[r2SCAN] SnGeSi2Te8 in P3, No. 143: calculated density = 3.532 g/cm^3, average nearest-neighbour interatomic distance = 2.550 Å, length of lattice vector a = 7.059 Å, lattice parameter c = 13.82 Å, avg. 1NN shell distance (Te site) = 2.565 Å
[PBE] In3Ag5O4 in Cmmm, No. 65: calculated density = 7.425 g/cm^3, average nearest-neighbour interatomic distance = 2.348 Å, length of lattice vector a = 6.425 Å, lattice parameter b = 7.763 Å, lattice parameter c = 8.500 Å, avg. 1NN shell distance (Ag site) = 2.558 Å
[PBEsol] diamond cubic Sn: calculated density = 5.645 g/cm^3, average nearest-neighbour interatomic distance = 2.831 Å, length of lattice vector a = 6.537 Å, avg. NN distance at the Sn site (4 neighbors) = 2.831 Å [lab value: density 5.75 g/cm³ (grey, diamond, 298 K), a = 6.489 Å (alpha)]
[PBE] CSi7 in Pm, No. 6: calculated density = 2.459 g/cm^3, average nearest-neighbour interatomic distance = 2.148 Å, length of lattice vector a = 6.065 Å, lattice parameter b = 3.645 Å, lattice parameter c = 6.372 Å, cell angle beta (conventional cell) = 90.42 °
[PBEsol] SnPb3Ge4 in Pmm2: calculated density = 6.981 g/cm^3, average nearest-neighbour interatomic distance = 2.692 Å, length of lattice vector a = 4.426 Å, lattice parameter b = 8.846 Å, lattice parameter c = 6.262 Å, avg. NN distance at the Pb site (4 neighbors) = 2.726 Å
[PBEsol] CsAlSiO4 in Pnc2, No. 30: calculated density = 3.616 g/cm^3, average nearest-neighbour interatomic distance = 1.828 Å, length of lattice vector a = 9.462 Å, lattice parameter b = 9.177 Å, lattice parameter c = 5.330 Å
[PBE] Pt4SiGe3 in R3, No. 146: calculated density = 13.04 g/cm^3, average nearest-neighbour interatomic distance = 2.534 Å, length of lattice vector a = 7.240 Å, lattice parameter c = 8.634 Å, avg. NN distance at the Pt site (13 neighbors) = 2.999 Å
[PBEsol] FeCo2Ni in P4/mmm: calculated density = 9.113 g/cm^3, average nearest-neighbour interatomic distance = 2.461 Å, length of lattice vector a = 3.480 Å, lattice parameter c = 3.496 Å, avg. NN distance at the Co site (12 neighbors) = 2.465 Å
[PBEsol] Y2WO6 in Ccce: calculated density = 6.683 g/cm^3, average nearest-neighbour interatomic distance = 1.987 Å, length of lattice vector a = 5.412 Å, lattice parameter b = 15.50 Å, lattice parameter c = 5.424 Å, avg. NN distance at the Y site (6 neighbors) = 2.327 Å [lab value: Y2WO6 (P21/m): density 6.63 g/cm³]
[PBE] SiSn in Fm-3m: calculated density = 5.388 g/cm^3, average nearest-neighbour interatomic distance = 2.828 Å, length of lattice vector a = 5.656 Å, d_min(Sn–any atom) = 2.828 Å
[PBEsol] wurtzite GaAs (remark: doubtful): calculated density = 5.218 g/cm^3 [lab value: GaAs (F-43m): density 5.3 g/cm³ (298 K)]
[PBEsol] In3GaP4 in P-43m, No. 215: calculated density = 4.659 g/cm^3, average nearest-neighbour interatomic distance = 2.443 Å, length of lattice vector a = 5.767 Å, avg. NN distance at the Ga site (4 neighbors) = 2.387 Å
[PBE] double perovskite Cs2NaYF6: calculated density = 4.208 g/cm^3, average nearest-neighbour interatomic distance = 2.425 Å, length of lattice vector a = 9.190 Å, avg. NN distance at the Y site (6 neighbors) = 2.192 Å [lab value: a = 9.056 Å (cubic elpasolite)]
[PBE+D3(BJ)] Al2Se2Te in R-3m, No. 166: calculated density = 4.953 g/cm^3, average nearest-neighbour interatomic distance = 2.563 Å, length of lattice vector a = 3.748 Å, lattice parameter c = 28.07 Å, avg. NN distance at the Al site (3 neighbors) = 2.475 Å
[PBE+D3(BJ)] Cu2SbCl in P3m1, No. 156: calculated density = 5.378 g/cm^3, average nearest-neighbour interatomic distance = 2.392 Å, length of lattice vector a = 3.945 Å, lattice parameter c = 19.54 Å, avg. 1NN shell distance (Cl site) = 2.540 Å
[PBE+D3(BJ)] NbMoSe2S2 in P3m1, No. 156: calculated density = 5.941 g/cm^3, average nearest-neighbour interatomic distance = 2.476 Å, length of lattice vector a = 3.288 Å, lattice parameter c = 12.27 Å, avg. NN distance at the Nb site (6 neighbors) = 2.516 Å
[PBEsol] Y2TaNbO8 in P2: calculated density = 6.652 g/cm^3, average nearest-neighbour interatomic distance = 1.973 Å, length of lattice vector a = 5.098 Å, lattice parameter b = 5.406 Å, lattice parameter c = 5.283 Å, cell angle beta (conventional cell) = 96.48 °
[rVV10] InScSeTe2 in R3m, No. 160: calculated density = 5.494 g/cm^3, average nearest-neighbour interatomic distance = 2.885 Å, length of lattice vector a = 4.174 Å, lattice parameter c = 29.68 Å, avg. NN distance at the Sc site (6 neighbors) = 2.897 Å
[PBE] Ba2TiSnO6 in Fm-3m, +1.5% biaxial strain in the (110) plane: calculated density = 6.343 g/cm^3, average nearest-neighbour interatomic distance = 2.192 Å, minimum distance from Ti to its nearest neighbors = 2.001 Å, maximum distance from Ti to its first-shell neighbors = 2.028 Å, εzz (z normal to the (110) plane) = -0.886 %
[r2SCAN] Pb2Rh in I4/mcm: calculated density = 12.88 g/cm^3, average nearest-neighbour interatomic distance = 2.912 Å, length of lattice vector a = 6.736 Å, lattice parameter c = 5.882 Å, avg. NN distance at the Pb site (15 neighbors) = 3.366 Å [lab value: a = 6.651 Å (CuAl2 type, X-ray diffraction)]
[r2SCAN] SnSrTa2O6 in P4/mmm, No. 123: calculated density = 8.387 g/cm^3, average nearest-neighbour interatomic distance = 2.178 Å, length of lattice vector a = 4.029 Å, lattice parameter c = 8.102 Å, avg. NN distance at the Sn site (12 neighbors) = 2.896 Å
[PBE] PbAs2Ta2O9 in I4/mmm, No. 139: calculated density = 7.901 g/cm^3, average nearest-neighbour interatomic distance = 2.035 Å, length of lattice vector a = 4.087 Å, lattice parameter c = 21.72 Å, avg. NN distance at the Ta site (6 neighbors) = 2.025 Å
[PBEsol] GaAl2BAs4 in Pmm2: calculated density = 4.426 g/cm^3, average nearest-neighbour interatomic distance = 2.340 Å, length of lattice vector a = 3.818 Å, lattice parameter b = 3.834 Å, lattice parameter c = 11.13 Å, avg. 1NN shell distance (As site) = 2.362 Å
[PBEsol] YInGa2O6 in P-3m1, No. 164: calculated density = 6.112 g/cm^3, average nearest-neighbour interatomic distance = 1.992 Å, length of lattice vector a = 3.415 Å, lattice parameter c = 11.81 Å, avg. NN distance at the Y site (6 neighbors) = 2.235 Å